{"compound": "C5H5Cl3Hf", "space_group": "P21/m", "system": "at 1.5 GPa", "method": "rVV10", "remark": "doubtful", "hole effective mass (harmonic mean over directions) [m_e]": 2.658}
{"compound": "LaYO2Te", "space_group": "I4mm", "system": "under biaxial strain of -0.8% in the (001) plane", "method": "r2SCAN+rVV10", "hole effective mass (harmonic mean over directions) [m_e]": 0.478, "E_strain [meV per atom]": 1.584, "average in-plane normal stress (+ tensile, − compressive) [GPa]": -1.563}
{"compound": "Lu2O3 (lutetium oxide)", "space_group": "R-3c", "method": "PBEsol", "hole effective mass (harmonic mean over directions) [m_e]": 1.385}
{"compound": "Ag2MgSnS4", "space_group": "Ama2", "method": "r2SCAN", "hole effective mass (harmonic mean over directions) [m_e]": 0.462}